## CeOs2Ir2B4 (P-4)
DFT (PBE) results
energy of formation: -0.47 eV per atom

## monoclinic TlP6I (C2)
r2SCAN+rVV10 results
energy of formation: -0.14 eV per atom

## tetragonal lead titanate
r2SCANh results
energy of formation: -2.55 eV per atom
observed: formation enthalpy = -286.5 kcal/mol (distorted CaTiO3 type, 298 K)

## hexagonal Lu2Mn3Ru (P63/mmc)
DFT (r2SCAN) results
energy of formation: -0.26 eV per atom

## monoclinic ordered Na0.5Li0.5MnO3 (C2/c)
r2SCAN+U results
energy of formation: -1.59 eV per atom

## tetragonal Li2CaZrO4 (I-4m2)
DFT (r2SCAN) results
energy of formation: -2.98 eV per atom

## orthorhombic NaLaSn (Pnma)
DFT (r2SCAN) results
energy of formation: -0.61 eV per atom

## orthorhombic CsBaPS4 (Pnma)
r2SCAN+rVV10 results
energy of formation: -1.45 eV per atom

## orthorhombic Ac2InSe4Br (Pbam)
r2SCAN+rVV10 results
energy of formation: -1.86 eV per atom

## tetragonal CuGaBr4 (P-42c)
HSEsol results
energy of formation: -0.82 eV per atom

## Nb7Ga (Im-3m)
DFT (PBE) results
energy of formation: -0.07 eV per atom

## TmAgTe2 (P-3m1)
r2SCAN+rVV10 results
energy of formation: -1.04 eV per atom

## Ca3Ir4Si4 (I-43m)
DFT (PBE) results
energy of formation: -0.87 eV per atom

## NiMnI (P-3m1)
r2SCAN+rVV10 results
energy of formation: -0.25 eV per atom

## monoclinic RuOF3 (Cc)
hybrid DFT (HSE06) results
energy of formation: -1.54 eV per atom

## monoclinic ZnMn4Fe2O7 (C2)
r2SCAN+U results
energy of formation: -1.75 eV per atom

## KAsF6 (R-3m)
r2SCAN0 results
energy of formation: -2.72 eV per atom

## tetragonal ordered Ba0.5Sr0.5ReO3 (P4/mmm)
DFT (r2SCAN) results
energy of formation: -2.31 eV per atom

## tetragonal RbKCeTaO5 (P4/nmm)
DFT (r2SCAN) results
energy of formation: -2.92 eV per atom

## cubic GdPd3S4 (Pm-3n)
DFT (r2SCAN) results
energy of formation: -1.05 eV per atom

## tetragonal V5GaB2 (I4/mcm)
DFT (r2SCAN) results
energy of formation: -0.56 eV per atom

## orthorhombic K3InAs2 (Ibam)
r2SCAN+rVV10 results
energy of formation: -0.60 eV per atom

## tetragonal NiHf2N2 (I4/mmm)
DFT (r2SCAN) results
energy of formation: -1.56 eV per atom

## monoclinic CaMnO2 (P21/m)
r2SCAN+U results
energy of formation: -2.61 eV per atom